{"compound": "PdPt3Ge2", "space_group": "Pmc21", "method": "DFT (r2SCAN)", "permittivity at 633 nm (ε1)": -0.31, "permittivity at 633 nm (ε2)": 23}
{"compound": "Ba2Pd6InP", "space_group": "R-3m", "method": "DFT (r2SCAN)", "volume [Å³ per atom]": 22.3}
{"compound": "Cl6CrRbSr", "space_group": "P-31c, trigonal", "method": "r2SCAN+U+rVV10", "energy of formation [eV per atom]": -2.04}
{"compound": "Sc2HfPd5", "space_group": "Pbam", "method": "DFT (r2SCAN)", "calculated band gap with spin-orbit coupling [eV]": 0.00}
{"compound": "As2O12S3", "space_group": "P2_1/c, monoclinic", "method": "r2SCAN+rVV10", "distance to the next valence band [eV]": 0.00}
{"compound": "Sc6AuSb2", "space_group": "P-62m", "method": "DFT (r2SCAN)", "bulk modulus [GPa]": 79}
{"compound": "AgCaIn3", "space_group": "P2_1/m, monoclinic", "method": "DFT (r2SCAN)", "volume [Å³ per atom]": 24.9}
{"compound": "IrLaPt", "space_group": "P-6m2, hexagonal", "method": "DFT (r2SCAN)", "plasma frequency [eV]": 1.52, "rms Fermi velocity [×10⁵ m/s]": 2.75, "resistivity times mean free path [×10⁻¹⁶ Ω m²]": 74.2, "lowest plasma frequency [eV]": 1.48, "highest plasma frequency [eV]": 1.61, "resistivity times mean free path along best axis [×10⁻¹⁶ Ω m²]": 66.2}
{"compound": "H6I2MgN2", "space_group": "C2/m, monoclinic", "method": "r2SCAN+rVV10", "elastic constant (C44) [GPa]": 10.1, "elastic constant (C55) [GPa]": 9.0, "elastic constant (C66) [GPa]": 8.6, "elastic constant (C15) [GPa]": 2.1, "elastic constant (C25) [GPa]": 1.8, "elastic constant (C35) [GPa]": 1.1}
{"compound": "MgPd2Sc3", "space_group": "P4/mmm, tetragonal", "method": "DFT (r2SCAN)", "width of hyperbolic range [eV]": 0.00, "mean interband ε2 from 800 to 2500 nm": 24}
{"compound": "C22H18O6", "space_group": "C2", "method": "r2SCAN+rVV10", "nearest neighbours (C–H) [Å]": 1.08, "nearest neighbours (C–O) [Å]": 1.22, "nearest neighbours (C–C) [Å]": 1.34}
{"compound": "Rb4ZrS4", "space_group": "P42/nmc", "method": "r2SCAN+rVV10", "volume [Å³ per atom]": 34.1}
{"compound": "CsF12K2V3", "space_group": "P-1, triclinic", "method": "r2SCAN+U shifted to the HSE06 gap", "onset of direct absorption at 1 per μm [eV]": 3.33, "calculated onset above band gap [eV]": 0.01, "onset of direct absorption at 10 per μm [eV]": 3.51, "direct absorption at 589 nm [per μm]": 0.00, "efficiency of an ideal solar cell 0.5 μm thick by direct absorption [%]": 1.7}
{"compound": "SrAl2TeO6", "space_group": "C2/c", "method": "r2SCAN shifted to the HSE06 gap", "onset of direct absorption at 1 per μm [eV]": 4.76, "calculated onset above band gap [eV]": 0.05, "onset of direct absorption at 10 per μm [eV]": 4.80, "direct absorption at 589 nm [per μm]": 0.00, "efficiency of an ideal solar cell 0.5 μm thick by direct absorption [%]": 0.0}
{"compound": "AuYb", "space_group": "Pm-3m, cubic", "method": "DFT (r2SCAN)", "interband ε2 (0.5 eV)": 75, "interband ε2 (0.75 eV)": 91, "interband ε2 (1 eV)": 20, "interband ε2 (1.25 eV)": 11, "interband ε2 (1.5 eV)": 7.6, "interband ε2 (2 eV)": 5.2}
{"compound": "Ag2Zn3", "space_group": "I4/mmm, tetragonal", "method": "DFT (r2SCAN)", "wavelength (dip in reflectance) [nm]": 600, "reflectance (dip in reflectance) [%]": 68}
{"compound": "Co4PdZr", "space_group": "F-43m, cubic", "method": "DFT (r2SCAN)", "reflectance (450 nm) [%]": 54, "reflectance (550 nm) [%]": 55, "reflectance (633 nm) [%]": 60, "reflectance (650 nm) [%]": 61}
{"compound": "InIrRhZr", "space_group": "F-43m, cubic", "method": "DFT (r2SCAN)", "reflectance (450 nm) [%]": 46, "reflectance (550 nm) [%]": 39, "reflectance (633 nm) [%]": 49, "reflectance (650 nm) [%]": 50}
{"compound": "Cu6NbTe8V", "space_group": "P-42m, tetragonal", "method": "hybrid DFT (HSE06)", "calculated band gap with spin-orbit coupling [eV]": 1.24}
{"compound": "C19H18ClNO", "space_group": "P-1, triclinic", "method": "r2SCAN+rVV10 shifted to the HSE06 gap", "refractive index at long wavelengths": 1.80, "electronic permittivity": 3.25, "refractive index at 589 nm": 1.85, "birefringence at long wavelengths": 0.173, "birefringence at 589 nm": 0.195, "Abbe number": 22}
{"compound": "Ga4MgY5", "space_group": "P4/mmm, tetragonal", "method": "DFT (r2SCAN)", "volume [Å³ per atom]": 23.6}
{"compound": "Mn2O3", "space_group": "C2/c, monoclinic", "method": "r2SCAN+U", "mean electron mass [electron masses]": 2.20}
{"compound": "Ba3InSr6", "space_group": "P2_1/m, monoclinic", "method": "DFT (r2SCAN)", "states at the Fermi level per eV per atom of its element (Ba 5d)": 0.59, "states at the Fermi level per eV per atom of its element (Sr 4d)": 0.41, "states at the Fermi level per eV per atom of its element (In 5s)": 0.028, "states at the Fermi level per eV per atom of its element (In 5p)": 0.60}
{"compound": "CrKSe4Sn", "space_group": "Pm, monoclinic", "method": "hybrid DFT (HSE06)", "calculated band gap [eV]": 1.10}